Simulation summary

PBEsol on r²SCAN+rVV10 geometries run on perovskite-structured KNbO3, (111) film strained biaxially by 0%, Cm symmetry, apc ≤ bpc ≤ cpc (remark: this method missed its lab check; functionals give different space groups) finished: high-frequency dielectric constant along a = 5.58, bb component of the electronic dielectric tensor = 5.49, cc component of the high-frequency dielectric tensor ε∞ = 5.49
PBEsol on r²SCAN+rVV10 geometries run on a (110) superlattice of rock-salt MgO and ZnO, 2 and 2 cation planes in turn, stress-free, space group Pmmn, pseudocubic axes a ≤ b (remark: this method missed its lab check) finished: high-frequency dielectric constant along a = 4.02, bb component of the electronic dielectric tensor = 4.02, cc component of the high-frequency dielectric tensor ε∞ = 4.20
DFT-PBEsol run on rocksalt MgO/ZnO (111) superlattice, cation planes per layer: 3/1, stress: 0, space group: R-3m, axes: pseudocubic, a ≤ b ≤ c (remark: the same calculation in PBEsol on the r2SCAN+rVV10 structure missed its lab check) finished: high-frequency dielectric constant along a = 3.58, bb component of the electronic dielectric tensor = 3.58, cc component of the high-frequency dielectric tensor ε∞ = 3.58
DFT-PBEsol run on anatase TiO2 co-doped with 1 Zn and 1 W on Ti sites per 16 formula units, most stable configuration found, fully relaxed cell, orthorhombic Pmm2, parent anatase axes with a ≤ b (remark: the same calculation in PBEsol on the r2SCAN+rVV10 structure missed its lab check) finished: high-frequency dielectric constant along a = 6.70, bb component of the electronic dielectric tensor = 6.63, cc component of the high-frequency dielectric tensor ε∞ = 6.01
PBEsol on r²SCAN+rVV10 geometries run on perovskite-structured PbTiO3, (111) film strained biaxially by 0%, Cm symmetry, apc ≤ bpc ≤ cpc (remark: this method missed its lab check) finished: high-frequency dielectric constant along a = 7.55, bb component of the electronic dielectric tensor = 7.55, cc component of the high-frequency dielectric tensor ε∞ = 7.10
PBEsol on r²SCAN+rVV10 geometries run on rutile-type TiO2 with 2 Sc and 1 Mo substituted on the Ti sublattice per 16-formula-unit cell, lowest-energy arrangement found, fully relaxed cell, space group Fmm2, axes of the ideal rutile cell with a ≤ b (remark: this method missed its lab check; the rutile cell can't hold a distortion that may lower it; functionals give different space groups) finished: high-frequency dielectric constant along a = 6.96, bb component of the electronic dielectric tensor = 6.96, cc component of the high-frequency dielectric tensor ε∞ = 8.15
PBEsol on r²SCAN+rVV10 geometries run on (Ga_Mg)_1(Li_Mg)_1 in rock-salt MgO, 16-f.u. cell, most stable configuration found, fully relaxed, I4/mmm symmetry, pseudocubic a ≤ b ≤ c (remark: this method missed its lab check) finished: high-frequency dielectric constant along a = 3.24, bb component of the electronic dielectric tensor = 3.24, cc component of the high-frequency dielectric tensor ε∞ = 3.24
PBEsol on r²SCAN+rVV10 geometries run on perovskite BaTiO3 with 2 Ba replaced by Sr and 2 Ti by Hf in a supercell of 8 formula units, monoclinic Cm, one special quasirandom structure, stress-free, pseudocubic axes a ≤ b ≤ c (remark: this method missed its lab check) finished: high-frequency dielectric constant along a = 5.55, bb component of the electronic dielectric tensor = 5.55, cc component of the high-frequency dielectric tensor ε∞ = 5.27